With DFT (PBE), we obtain for TiNb$_{6}$N$_{7}$ (R-3m, rhombohedral) a mean density of states in a window of roughly ±0.4 eV centred on E$_{F}$ of 0.464 states/eV per atom.
With PBE+D3(BJ), we obtain for Mo$_{4}$S$_{5}$SeTe$_{2}$ (P3m1, trigonal) (external pressure of 2 GPa) a mean density of states in a window of roughly ±0.4 eV centred on E$_{F}$ of 0.115 states/eV per atom.